First-principles data

[HSE06] Ta2Co in I4/mcm, Cd substituting for Ta, 1 in 16: mean density of states in a window of roughly ±0.4 eV centred on EF = 0.624 states/eV per atom
[vdW-DF-cx] RuGa2Al6 in P31m: mean density of states in a window of roughly ±0.4 eV centred on EF = 0.288 states/eV per atom
[HSE06] Li7Mn5O12 in P2/m (remark: doubtful: the cells may be in different spin or electronic states, so their differences needn't come from the stated change): mean density of states in a window of roughly ±0.4 eV centred on EF = 0.080 states/eV per atom, DOS spin polarization near EF = -100 %
[HSE06] Ba3Nb4O12 in Im-3m, neutral H in an interstitial position, periodic cell with 38 atoms (remark: doubtful: the k-mesh, or the interpolation on it, may be too coarse): mean density of states in a window of roughly ±0.4 eV centred on EF = 0.176 states/eV per atom
[SG4] Ni5SiSe2 in I4/mmm: mean density of states in a window of roughly ±0.4 eV centred on EF = 0.561 states/eV per atom
[r2SCAN+SOC] Ta4Ir5Zn in P4/mmm: mean density of states in a window of roughly ±0.4 eV centred on EF = 0.695 states/eV per atom
[r2SCAN+rVV10] Li2OsCl6 in R-3: mean density of states in a window of roughly ±0.4 eV centred on EF = 0.347 states/eV per atom, DOS spin polarization near EF = -99.35 %, largest atomic spin magnetic moment = 1.312 Bohr magnetons
[vdW-DF-cx] BaNi2Cu3 in Cmcm, substitutional Pd on the Ni site, 1 in every 8 substituted: mean density of states in a window of roughly ±0.4 eV centred on EF = 0.725 states/eV per atom
[HSE06] Ti2Si3 in P6_3/mmc: mean density of states in a window of roughly ±0.4 eV centred on EF = 0.371 states/eV per atom
[HSE06] Zr2ZnN in P6_3/mmc, neutral Zn monovacancy, periodic cell with 32 atoms: mean density of states in a window of roughly ±0.4 eV centred on EF = 0.401 states/eV per atom
[PBEsol] Y3RhPd2In2Sn in Cm, neutral Y vacancy (site 2 of 2), 27-atom cell: mean density of states in a window of roughly ±0.4 eV centred on EF = 0.659 states/eV per atom
[SG4] Ti6PdSn in Pm-3: mean density of states in a window of roughly ±0.4 eV centred on EF = 1.256 states/eV per atom
[PBEsol] La2Ag3GaAl4 in P-4m2, substitutional Cd on the Ga site, 1 in every 4 substituted: mean density of states in a window of roughly ±0.4 eV centred on EF = 0.499 states/eV per atom
[r2SCAN] SrIrZn2 in R3m, Pt substituting for Ir, 1 in 8 (remark: doubtful): mean density of states in a window of roughly ±0.4 eV centred on EF = 0.427 states/eV per atom
[PBEsol] MnGa3 in Fmmm: mean density of states in a window of roughly ±0.4 eV centred on EF = 0.451 states/eV per atom, DOS spin polarization near EF = 32.67 %, polycrystalline shear modulus in the Voigt-Reuss-Hill approximation = 36.07 GPa, aggregate Young's modulus Y (VRH) = 97.36 GPa, largest atomic spin magnetic moment = 2.115 Bohr magnetons, transverse elastic wave velocity in the polycrystal = 2.138 km/s
[r2SCAN+D3(BJ)+SOC] Ba4La3YTe8 in R-3m, Sr substituting for Ba (site 1 of 2), 1 in 8: mean density of states in a window of roughly ±0.4 eV centred on EF = 0.525 states/eV per atom